DFT results

r2SCAN+rVV10 predicts that a free-standing (011) film of 8 cation layers cut from polar orthorhombic (Pca21) HfO2 (polar axis c, with 3 H2O taken up on each face and 1 × (H⁺ taken off on the positive face and H⁺ added on the negative face) per 37 Å² cell) (remark: not checked against measurements) has a change from the bulk in the spacing between cation layers 7 and 8 (counted from the polarization's positive face) of -4.3 %.
r2SCAN+rVV10 gives a vacuum-separated Hf$_{0.5}$Zr$_{0.5}$O$_2$ (210) slab containing 12 cation planes and constructed from the antipolar orthorhombic structure (space group Pbca) (indices defined for lattice constants 10.0, 5.2, 5.1 Å, hafnium and zirconium occupying alternate planes, nothing adsorbed) (remark: this method missed its lab check) a change from the bulk in the spacing between cation layers 7 and 8 (counted from the face with the higher vacuum level) of -0.9 %, a change from the bulk in the spacing between cation layers 8 and 9 (counted from the face with the higher vacuum level) of 1.6 %, a change from the bulk in the spacing between cation layers 9 and 10 (counted from the face with the higher vacuum level) of -4.6 %, a change from the bulk in the spacing between cation layers 10 and 11 (counted from the face with the higher vacuum level) of 8.1 % and a change from the bulk in the spacing between cation layers 11 and 12 (counted from the face with the higher vacuum level) of -17.6 %.
r2SCAN+rVV10 gives a free-standing (111) film of 8 cation layers cut from polar orthorhombic (Pca21) ZrO2 (polar axis c, with 1 × (OH⁻ added on the positive face and H⁺ added on the negative face) per 46 Å² cell) (remark: not checked against measurements) a change from the bulk in the spacing between cation layers 7 and 8 (counted from the polarization's positive face) of -0.4 %.